First-principles data

compound & system & theory & remark & result \\
\hline
InMe3 adsorbed on bare CoSi2(111), ending in a Si-Co-Si trilayer & adsorbed as the whole molecule, 0.91 per square nanometre & r2SCAN+rVV10 & at best metastable, as a reacted form is lower in r2SCAN+rVV10 & surface distortion energy 0.00 eV; adsorbate preparation energy 0.49 eV; adsorbate-slab interaction energy, excluding deformation energies -1.36 eV; nonlocal correlation contribution to the adsorption energy (dispersion) -0.45 eV \\
HNEt2 adsorbed on bare TiN(100) & adsorbed as the whole molecule, 0.86 per square nanometre & r2SCAN+rVV10 & - & surface distortion energy 0.09 eV; adsorbate preparation energy 0.12 eV; adsorbate-slab interaction energy, excluding deformation energies -1.36 eV; nonlocal correlation contribution to the adsorption energy (dispersion) -0.44 eV \\
SiCl4 adsorbed on GaN(0001), with three Cl for every four top Ga atoms & coverage 0.95 per nm², intact & r2SCAN+rVV10 & the slab has an unscreened polarization field; a bond of the surface opens & surface distortion energy 0.00 eV; adsorbate preparation energy 0.00 eV; adsorbate-slab interaction energy, excluding deformation energies -0.35 eV; nonlocal correlation contribution to the adsorption energy (dispersion) -0.27 eV; ΔZPE_ads 0.01 eV; ω$_{max}$ of the adsorbate (harmonic) 617 1/cm \\
HI adsorbed on α-cristobalite SiO2(101) with 2.4 OSiMe3 and 2.4 OH per nm² & coverage 0.61 per nm², intact & r2SCAN+rVV10 & one of several forms of this termination & surface distortion energy 0.10 eV; adsorbate preparation energy 0.01 eV; adsorbate-slab interaction energy, excluding deformation energies -0.47 eV; nonlocal correlation contribution to the adsorption energy (dispersion) -0.24 eV; ΔZPE_ads 0.04 eV; ω$_{max}$ of the adsorbate (harmonic) 2062 1/cm \\
adsorbed ZrCl$_{4}$ on hydroxylated alpha-Al$_{2}$O$_{3}$(0001), 15.3 bridging OH/nm² & adsorbed as the whole molecule, 0.73 per square nanometre & r2SCAN+rVV10 & - & surface distortion energy 1.72 eV; adsorbate preparation energy 3.13 eV; adsorbate-slab interaction energy, excluding deformation energies -7.54 eV; nonlocal correlation contribution to the adsorption energy (dispersion) -0.59 eV; ΔZPE_ads 0.03 eV; ω$_{max}$ of the adsorbate (harmonic) 325 1/cm \\
pyridine adsorbed on aminated monoclinic HfO2(001), with 3.8 bridging NH2 and 3.8 bridging OH per nm² & adsorbed as the whole molecule, 0.95 per square nanometre & r2SCAN+rVV10 & the surface is metastable, as it has a lower form & surface distortion energy 0.24 eV; adsorbate preparation energy 0.02 eV; adsorbate-slab interaction energy, excluding deformation energies -1.16 eV; nonlocal correlation contribution to the adsorption energy (dispersion) -0.34 eV \\
HfCp2Cl2 adsorbed on bare Co(0001) & adsorbed as the whole molecule, 1.19 per square nanometre & r2SCAN+rVV10 & - & surface distortion energy 0.18 eV; adsorbate preparation energy 1.38 eV; adsorbate-slab interaction energy, excluding deformation energies -3.16 eV; nonlocal correlation contribution to the adsorption energy (dispersion) -1.08 eV \\
fluorine adatom on hydrogen-terminated germanium (100)-(2×1) with one hydrogen atom on each dimer atom & coverage of 0.78 nm⁻² & r2SCAN+rVV10 & a bond of the surface opens & surface distortion energy 1.81 eV; adsorbate-slab interaction energy, excluding deformation energies -4.99 eV; nonlocal correlation contribution to the adsorption energy (dispersion) -0.06 eV; ΔZPE_ads 0.05 eV; ω$_{max}$ of the adsorbate (harmonic) 599 1/cm \\
HNEtMe adsorbed on bare cubic TaN(100), distorted & adsorbed as the whole molecule, 0.65 per square nanometre & r2SCAN+rVV10 & the thin slab distorts; the surface is metastable, as it has a lower form & surface distortion energy 0.13 eV; adsorbate preparation energy 0.13 eV; adsorbate-slab interaction energy, excluding deformation energies -1.86 eV; nonlocal correlation contribution to the adsorption energy (dispersion) -0.47 eV \\
hexafluoroacetylacetone (enol) adsorbed on bare α-MoO3(010) & adsorbed as the whole molecule, 0.77 per square nanometre & r2SCAN+rVV10 & - & surface distortion energy 0.02 eV; adsorbate preparation energy 0.01 eV; adsorbate-slab interaction energy, excluding deformation energies -0.49 eV; nonlocal correlation contribution to the adsorption energy (dispersion) -0.37 eV \\
pyridine adsorbed on bare Al(111) & coverage 0.91 per nm², intact & r2SCAN+rVV10 & - & surface distortion energy 0.16 eV; adsorbate preparation energy 0.02 eV; adsorbate-slab interaction energy, excluding deformation energies -1.09 eV; nonlocal correlation contribution to the adsorption energy (dispersion) -0.25 eV \\
ZrCl4 adsorbed on bare GaAs(110) & coverage 0.74 per nm², intact & r2SCAN+rVV10 & - & surface distortion energy 0.37 eV; adsorbate preparation energy 1.14 eV; adsorbate-slab interaction energy, excluding deformation energies -2.75 eV; nonlocal correlation contribution to the adsorption energy (dispersion) -0.44 eV; ΔZPE_ads 0.01 eV; ω$_{max}$ of the adsorbate (harmonic) 386 1/cm \\
TiI₄/Si(100)-(2×1)-H (one H bonded to each dimer atom) & coverage 0.85 per nm², intact & r2SCAN+rVV10 & - & surface distortion energy 0.00 eV; adsorbate preparation energy 0.00 eV; adsorbate-slab interaction energy, excluding deformation energies -0.45 eV; nonlocal correlation contribution to the adsorption energy (dispersion) -0.38 eV; ΔZPE_ads 0.01 eV; ω$_{max}$ of the adsorbate (harmonic) 330 1/cm \\
WF$_{6}$ on a β-Si$_{3}$N$_{4}$(0001) substrate with NH$_{2}$ and NH areal densities of 6.0 and 6.0 nm⁻², respectively & adsorbed as the whole molecule, 0.67 per square nanometre & r2SCAN+rVV10 & - & surface distortion energy 0.55 eV; adsorbate preparation energy 1.32 eV; adsorbate-slab interaction energy, excluding deformation energies -2.91 eV; nonlocal correlation contribution to the adsorption energy (dispersion) -0.35 eV \\
trisilylamine adsorbed on a free monolayer of MoS2, with one top S in 16 missing & adsorbed as the whole molecule, 0.72 per square nanometre & r2SCAN+rVV10 & - & surface distortion energy 0.00 eV; adsorbate preparation energy 0.01 eV; adsorbate-slab interaction energy, excluding deformation energies -0.51 eV; nonlocal correlation contribution to the adsorption energy (dispersion) -0.37 eV \\
HCOOH adsorbed on the clean NiSi(010) surface, indexed in the Pnma setting with b shortest & adsorbed as the whole molecule, 0.89 per square nanometre & r2SCAN+rVV10 & the thin slab distorts; the surface is metastable, as it has a lower form & surface distortion energy 0.28 eV; adsorbate preparation energy 3.02 eV; adsorbate-slab interaction energy, excluding deformation energies -5.25 eV; nonlocal correlation contribution to the adsorption energy (dispersion) -0.27 eV; ΔZPE_ads 0.04 eV; ω$_{max}$ of the adsorbate (harmonic) 3689 1/cm \\